According to HSE06 on r2SCAN geometries, a Ga atom (neighbours O at 1.82, 1.83 and 1.85 Å; H at 1.62 Å; nearest metal Zn at 3.16 Å; 1.62 Å from the defect) at an O vacancy holding one H (charge -1; as H on metal; the missing O was bonded to 2 In and 1 Ga; nearest metals Ga at 1.7 Å, In at 1.9 Å, Ga at 3.3 Å, Zn at 3.6 Å and In at 3.7 Å) in amorphous InGaZnO4 of low density (4.75 g/cm³) (remark: such values missed their lab check; a learned potential made the glass; it may ionize in a larger cell; metals trap two of the electrons, and in HSE06 such forms are almost never as stable as charge +1) has a C_Q(⁷¹Ga) of 8.3 MHz and an EFG asymmetry parameter η of 0.15.